{"compound": "O vacancy with added F near the interface of SiO2 on Si0.75Ge0.25(001) strained to Si", "system": "1.8 angstroms inside the SiO2 (amorphous) from interface 1", "method": "TASK", "remark": "one site in one model; shallow levels aren't counted; its depth differs with its charge", "charge state with minimum formation energy at the Si0.75Ge0.25 VBM [e]": 1, "stable defect charge state at EF = EC of Si0.75Ge0.25 [e]": -1}
{"compound": "Si dangling bond (backed by two Ge and one Si) with B in place of the Si near the interface of HfO2/SiO2 on Si0.75Ge0.25(001) strained to Si", "system": "0.6 Å into the Si0.75Ge0.25 from interface 4, lower (001) face of Si0.75Ge0.25 against SiO2", "method": "HISS", "remark": "one site in one model; shallow levels aren't counted", "charge state with minimum formation energy at the Si0.75Ge0.25 VBM [e]": 0.00, "stable defect charge state at EF = EC of Si0.75Ge0.25 [e]": -1}